First-principles data

1. a free-standing (210) film of 12 cation layers cut from antipolar orthorhombic (Pbca) Hf0.5Zr0.5O2, indexed on a 10.0 × 5.2 × 5.1 Å cell, Hf and Zr in alternate planes, bare: r²SCAN+rVV10 (remark: not checked against measurements) surface stress along the 5.06 Å cell edge (tensile positive) -2.72 N/m, tension-positive surface stress at right angles to the cell's 5.06 Å side 0.73 N/m, shear surface stress abs(f12) (axis 1 along the 5.06 Å lattice vector) 0.00 N/m